Task: estimate the r2SCAN with a full core hole result for a random O atom in low-density amorphous structure of InGaZnO<sub>4</sub> at 5.53 grams per cubic centimetre (defect-free) (remark: such values missed their lab check; a learned potential made the glass).
Answer: onset energy E<sub>onset</sub> of the O K absorption edge at 0.25 Mb (average of 32 site values, 1 eV broadening, calibrated against the measured ZnO peak) 531.98 eV, O K-edge XAS leading-edge position at a cross section of 0.25 Mb, minimum over 32 absorbing sites, with 1 eV broadening and energies calibrated to the measured ZnO peak 531.35 eV, 32-site maximum of the O K-shell photoabsorption threshold E<sub>th</sub> (0.25 Mb crossing, 1 eV smearing, calibrated to the experimental ZnO peak position) 532.75 eV, site-to-site variation in the oxygen K-edge onset (1σ, 32 sites) 0.43 eV, ⟨E<sub>onset</sub>⟩ of O K-edge XAS over the 4 sites bound to 2 In and 1 Ga (σ = 0.25 Mb, 1 eV smearing, energy scale set by the measured ZnO peak) 531.87 eV and onset energy E<sub>onset</sub> of the O K absorption edge at 0.25 Mb (average of the 3 sites with a first coordination shell of 2 In, 1 Ga and 1 Zn, 1 eV broadening, calibrated against the measured ZnO peak) 532.12 eV